Crystal; System; Theory; Remark; O 1s core ionization energy (relative to the vacuum level of the surface with no adsorbate, calibrated using one experimental peak) [eV]; ΔEB(O 1s) relative to the substrate line [eV]; O 1s initial-state shift vs. the substrate line [eV]; Relaxation contribution to the O 1s chemical shift with respect to the substrate peak [eV]
(101) face of alpha-cristobalite SiO2 carrying 4.9 hydroxyls per square nanometre as single silanols; "O atom (bonded to C and Ta; accepting an H bond from O; one of 5 alike) of intact adsorbed Ta(OMe)5, coverage 0.61 × 10¹⁴ cm⁻²"; r2SCAN ΔSCF on r2SCAN+rVV10 geometries; its lab check passed, but had no case like this; 536.79; -1.19; -0.64; -0.55